First-principles data

According to RPBE on rescaled r2SCAN geometries, a free-standing 1.17 nm thick (11-20) film of TaN (P-6m2) (8 atomic layers) (remark: functionals differ widely on its moments) has a N(EF) of 0.296 states/(eV atom).
According to PBEsol on rescaled r2SCAN geometries, an isolated [100] wire in vacuum, 0.65 nm in diameter, of Ta (Im-3m, No. 229) (6 atoms per repeat) has a N(EF) of 1.33 states/(eV atom).
According to r2SCAN on rescaled PBEsol geometries, a freestanding (110) thin film (t = 0.73 nm) of Co (Fm-3m, No. 225) (6 atomic layers) has a N(EF) of 0.918 states/(eV atom).
According to LDA on PBEsol geometries, a random distribution of ruthenium vacancies in AlRu (Pm-3m, No. 221) (11.8 per 100 lattice sites, or 24% of the Ru sites) has a N(EF) of 0.67 states/(eV atom).
At the r2SCAN on PBEsol geometries level, O atoms dispersed at random in the lattice interstices of W (Im-3m, No. 229) (6.0 per 100 lattice sites) shows a N(EF) of 0.42 states/(eV atom).
At the DFT-PBEsol level, randomly placed interstitial H atoms in Mo (Im-3m) (3.0 per 100 lattice sites) shows a N(EF) of 0.57 states/(eV atom).
At the LDA on PBEsol geometries level, disorder due to antisite defects in AlTi (P4/mmm, No. 123) (long-range order parameter 0.49, where 1 is ordered and 0 random) shows a N(EF) of 0.92 states/(eV atom) and an excess energy per atom over the defect-free crystal of 0.117 eV per atom.
According to DFT-PBEsol, randomly placed C atoms on N sites in Mo2N (I41/amd) (3.1 per 100 lattice sites, or 9% of the N sites) (remark: the perfect host distorts too; even the perfect host changes shape in PBEsol, so it may not keep this structure) has a N(EF) of 0.50 states/(eV atom).
At the PBEsol on rescaled r2SCAN geometries level, a freestanding (111) thin film (t = 0.66 nm) of NZr (Fm-3m, No. 225) (5 atomic layers, both faces Zr-terminated) shows a N(EF) of 0.787 states/(eV atom).
At the PBEsol on rescaled r2SCAN geometries level, a freestanding (0001) thin film (t = 1.07 nm) of Ru (P63/mmc, No. 194) (5 atomic layers, with 7.9 N atoms/nm² adsorbed in an ordered layer on the top face) shows a Fermi-level DOS normalized per conductor atom of 1.01 states/(eV atom).
According to LDA on PBEsol geometries, chlorine atoms randomly occupying carbon lattice sites in CTi (Fm-3m, No. 225) (2.9 per 100 lattice sites, or 6% of the C sites) has a N(EF) of 0.20 states/(eV atom).
At the RPBE on rescaled r2SCAN geometries level, a freestanding (110) thin film (t = 1.21 nm) of AlNi (Pm-3m, No. 221) (6 atomic layers, with 8.6 N atoms/nm² adsorbed in an ordered layer on the top face) shows a Fermi-level DOS normalized per conductor atom of 0.540 states/(eV atom).
At the PBEsol on rescaled r2SCAN geometries level, an isolated [100] wire in vacuum, 0.95 nm in diameter, of AlRh (Pm-3m, No. 221) (16 atoms per repeat, as Al8Rh8) shows a N(EF) of 0.392 states/(eV atom).
At the RPBE on rescaled r2SCAN geometries level, a free-standing 1.24 nm thick (111) film of NiSi2 (Fm-3m) (12 atomic layers, both faces Si-terminated and cut 0.78 Å above the next Ni layer, with 8 O atoms/nm² adsorbed in an ordered layer on the top face) shows a Fermi-level DOS normalized per conductor atom of 0.316 states/(eV atom).
At the r2SCAN on PBEsol geometries level, phosphorus atoms randomly occupying silicon lattice sites in Si2W (I4/mmm, No. 139) (5.8 per 100 lattice sites, or 9% of the Si sites) shows a N(EF) of 0.17 states/(eV atom).
At the r2SCAN on PBEsol geometries level, disorder due to antisite defects in Rh2Si (Pnma, No. 62) (long-range order parameter 0.74, where 1 is ordered and 0 random) (remark: the perfect host distorts too) shows a N(EF) of 0.71 states/(eV atom) and an excess energy per atom over the defect-free crystal of 0.191 eV per atom.
According to RPBE on rescaled r2SCAN geometries, a freestanding (100) thin film (t = 1.75 nm) of CoSi (P213, No. 198) (32 atomic layers, both faces Co/Si-terminated and cut 1.32 Å above the next Co/Si layer) (remark: functionals differ widely on its moments) has a N(EF) of 0.438 states/(eV atom).
At the DFT-PBEsol level, antisite disorder in Ru2Al3 (I4/mmm) (long-range order parameter 0.50, where 1 is ordered and 0 random) (remark: run without spin, though such a defect may be magnetic; a cell changed shape, which a film might not allow) shows a N(EF) of 0.50 states/(eV atom) and an excess energy per atom over the defect-free crystal of 0.268 eV per atom.
At the DFT-r2SCAN level, a free-standing 0.71 nm thick (111) film of Al3Sc (Pm-3m) (3 atomic layers, with 3.5 O atoms/nm² adsorbed in an ordered layer on the top face) shows a Fermi-level DOS normalized per conductor atom of 0.491 states/(eV atom).
At the PBEsol on rescaled r2SCAN geometries level, a free-standing 0.62 nm diameter [100] nanowire of TaAs (I41md) (6 atoms per repeat, as Ta3As3) shows a N(EF) of 0.726 states/(eV atom).
According to RPBE on rescaled r2SCAN geometries, a freestanding (001) thin film (t = 3.13 nm) of MoSi2 (I4/mmm, No. 139) (24 atomic layers, both faces Si-terminated and cut 1.29 Å above the next Mo layer) has a N(EF) of 0.159 states/(eV atom).
According to r2SCAN on PBEsol geometries, a-Cu80Si20 (melt-quenched) (remark: a learned potential made the glass) has a DOS at the Fermi level of 0.24 states/(eV atom).
According to DFT-PBEsol, randomly placed H atoms on C sites in TaC (Fm-3m) (5.8 per 100 lattice sites, or 12% of the C sites) has a N(EF) of 0.29 states/(eV atom).
According to RPBE on rescaled r2SCAN geometries, a free-standing 1.76 nm thick (111) film of Rh (Fm-3m) (8 atomic layers, with 8 O atoms/nm² adsorbed in an ordered layer on the top face) (remark: functionals differ widely on its moments) has a Fermi-level DOS normalized per conductor atom of 1.54 states/(eV atom).
According to LDA on PBEsol geometries, a random distribution of tungsten vacancies in NW2 (I41/amd, No. 141) (12.0 per 100 lattice sites, or 18% of the W sites) has a N(EF) of 0.43 states/(eV atom).
At the LDA on PBEsol geometries level, molybdenum atoms randomly occupying silicon lattice sites in Mo3Si (Pm-3n, No. 223) (12.0 per 100 lattice sites, or 48% of the Si sites) shows a N(EF) of 0.64 states/(eV atom).
According to DFT-PBEsol, boron atoms randomly occupying silicon lattice sites in Si2Ti (Fddd, No. 70) (11.9 per 100 lattice sites, or 18% of the Si sites) has a N(EF) of 0.44 states/(eV atom).
According to PBEsol on rescaled r2SCAN geometries, a freestanding (111) thin film (t = 1.86 nm) of Cu (Fm-3m, No. 225) (9 atomic layers, with 9 N atoms/nm² adsorbed in an ordered layer on the top face) has a Fermi-level DOS normalized per conductor atom of 0.331 states/(eV atom).
At the LDA on PBEsol geometries level, carbon atoms randomly occupying nitrogen lattice sites in HfN (Fm-3m, No. 225) (5.8 per 100 lattice sites, or 12% of the N sites) shows a N(EF) of 0.31 states/(eV atom).
At the RPBE on rescaled r2SCAN geometries level, a freestanding (11-20) thin film (t = 0.44 nm) of CW (P-6m2, No. 187) (3 atomic layers) (remark: functionals differ widely on its moments) shows a N(EF) of 0.777 states/(eV atom).
According to LDA on PBEsol geometries, disorder due to antisite defects in Al2Sc (Fd-3m, No. 227) (long-range order parameter 0.76, where 1 is ordered and 0 random) has a N(EF) of 0.65 states/(eV atom) and an excess energy per atom over the defect-free crystal of 0.132 eV per atom.
At the r2SCAN on PBEsol geometries level, aluminum atoms randomly occupying iridium lattice sites in AlIr (Pm-3m, No. 221) (6.1 per 100 lattice sites, or 12% of the Ir sites) shows a N(EF) of 0.27 states/(eV atom).